DFT results

gas-phase reaction Sn(SH)4 → Sn(SH)3 + SH by r²SCAN-D4//PBE0-D3(BJ) (remark: not checked against measurements) -> bond dissociation enthalpy (BDE) at 298 K 267.4 kJ mol⁻¹
O on N's site in a stack of amorphous ZrO2 between TiN(001) electrodes with 5.2 more O per nm², in the electrode's outer plane at interface 1, at a site bonded to 5 Ti, 8.6×10¹³ per cm² by PBEsol (remark: one site in one model; only its sign was checked against measurements) -> electron Schottky barrier shift (positive if the effective work function rises) -0.03 eV
breakdown of SiH2CH3 already adsorbed on Ni/Si-terminated NiSi(111) into CH3* and SiH2* by optB88-vdW//rev-vdW-DF2 (remark: not checked against measurements) -> reaction energy for separately adsorbed reactants and products -0.40 eV
WC in P-6m2, free-standing 0.73 nm thick (11-20) film, 5 atomic layers by PBEsol on rescaled r²SCAN geometries (remark: not checked against measurements) -> energy per atom relative to the bulk crystal at 0 K 0.738 eV atom⁻¹, (E − E_bulk)/A at 0 K (A the nominal surface area) 4.16 J m⁻²